Task: estimate the HSEsol result for Mg3HgZn12Te16 (I-4m2).
Answer: theoretical E_gap with SO coupling 1.80 eV, mass per unit volume 5.51 g/cc and formation energy ΔEcp relative to the most competing phases 10 meV atom⁻¹

Q: What does HSE06 hybrid DFT give for LiMg6GaO8 (lithium magnesium gallium oxide) (#123)?
A: The theoretical E_gap with SO coupling is 4.46 eV.

Q: What does r²SCANh give for SrZn15Si16As16P16 (#5)?
A: The theoretical E_gap with SO coupling is 1.87 eV, the mass per unit volume is 4.08 g/cc and the formation energy ΔEcp relative to the most competing phases is 44 meV atom⁻¹.

Task: estimate the r²SCANh result for Sr8Cu8BrF31 (#8).
Answer: theoretical E_gap with SO coupling 3.22 eV, mass per unit volume 4.52 g/cc and formation energy ΔEcp relative to the most competing phases 25 meV atom⁻¹